DFT results

formula & system & theory & remark & change in adsorbate binding energy from the clean surface (positive = weakened, negative = strengthened) [eV] \\
\hline
Si3H8 adsorbed on Si-terminated CoSi2(111) precovered with 5.4 Co per nm² & 1.12 nm² cell & r2SCAN+rVV10//rev-vdW-DF2 & the same calculation in rev-vdW-DF2 missed its lab check on clean surfaces; may include the slab's own magnetism; a pose with a barely broken bond is lower; an adsorbed state may be short-lived; it may split as it lands; it binds differently on the clean surface & -2.66 \\